ZrNi4Ge2 (P42/mnm), (101) slab, no spin; LDA; surface formation energy 2.29 J/m^2
PtCd4 (Im-3m), (211) slab; r²SCAN; surface formation energy 0.88 J/m^2
NaLiMg2Zn2Al2Te8 (P-4), (102) surface; r²SCAN; surface formation energy 0.33 J/m^2
Zr4Ni4SnGe3 (P-43m), (311) slab, no spin; r2SCAN+rVV10 (remark: may be polar); surface formation energy 2.47 J/m^2
TiSi39C40 (Pm), (100) slab; r²SCAN (remark: may be polar); surface formation energy 3.04 J/m^2
BeZnGa2As2Te2 (P2221), (010) slab; r²SCAN; surface formation energy 0.61 J/m^2
Sc2Co3Al9 (C2/c), (30-1) surface, no spin; r²SCAN; surface formation energy 1.81 J/m^2
LuHfN2 (I41/amd), (100) slab; r²SCAN; surface formation energy 1.53 J/m^2
ZnTa2O6 (P321), (10-11) slab; r²SCAN; surface formation energy 1.07 J/m^2
Ca5Au2Pb4 (Pbam), (010) slab; r²SCAN; surface formation energy 0.68 J/m^2
Mo2P (Pnma), (100) slab; r²SCAN; surface formation energy 2.21 J/m^2
NiIr (Pnma), (010) slab; r²SCAN; surface formation energy 2.18 J/m^2
Ga3AlN4 (Cmc21), (110) slab; r2SCAN+rVV10; surface formation energy 2.23 J/m^2
Nb2Ag2Hg7Pb5S4 (P-3m1), (0001) slab, another cut; r²SCAN; surface formation energy 0.36 J/m^2
Hf5TiC6 (P4/mmm), (001) slab; r²SCAN; surface formation energy 1.79 J/m^2
Ag2HgGeTe4 (I-4), (001) slab; r2SCAN+rVV10 (remark: may be polar); surface formation energy 0.40 J/m^2
CaSi2B2O8 (P-1), (2-10) slab; r²SCAN; surface formation energy 0.80 J/m^2
(CO2)(SO2F2) (P-421m), (103) surface; r2SCAN+rVV10; surface formation energy 0.10 J/m^2
Ba12Zn12ZrTiS28 (I4/m), (100) surface; r²SCAN; surface formation energy 0.60 J/m^2
Ba2In2O5 (Ima2), (211) slab; r²SCAN; surface formation energy 1.03 J/m^2
Mg2HgS3 (Cmc21), (010) slab; r2SCAN+rVV10; surface formation energy 0.57 J/m^2
Pt3Ga2GeSi3 (Pmmn), (010) slab; r²SCAN; surface formation energy 1.09 J/m^2
RbGa3O5 (Pmma), (100) slab; r²SCAN; surface formation energy 1.19 J/m^2
Cu5Sn6Sb2 (R-3m), (0001) slab; r2SCAN+rVV10; surface formation energy 0.48 J/m^2
Y3BiO7 (P-1), (100) slab; r²SCAN; surface formation energy 1.07 J/m^2
Sc5Os4In (P4/m), (101) surface; r²SCAN; surface formation energy 1.94 J/m^2
NaLa4InGe2Te3 (P3m1), (0001) slab; r²SCAN; surface formation energy 0.12 J/m^2
CdZnPBr (Pna21), (100) slab; r2SCAN+rVV10; surface formation energy 0.45 J/m^2
Zr2Ni2Sn (P4/mbm), (111) surface, no spin; r²SCAN; surface formation energy 1.78 J/m^2
Na3LuBi2Te6 (C2/m), (11-2) slab; r2SCAN+rVV10; surface formation energy 0.50 J/m^2
VO2F (P21/c), (010) slab; r2SCAN+rVV10; surface formation energy 0.35 J/m^2
CaBi2O5 (Pbca), (001) slab; r²SCAN; surface formation energy 0.72 J/m^2